LDA run on ZnPt2Si2 [C2/m] finished: density of states within about 0.2 eV of the Fermi level = 0.278 states/eV per atom, shear modulus (Hill average) = 59.85 GPa, Young's modulus (Hill average) = 160.7 GPa, Poisson's ratio (Hill average) = 0.342, longitudinal speed of sound in a polycrystal = 4.792 km/s, transverse speed of sound in a polycrystal = 2.347 km/s
rVV10+SOC run on IrBaO2 [Cmcm], +2% isotropic strain within the (010) plane finished: density of states within about 0.2 eV of the Fermi level = 0.425 states/eV per atom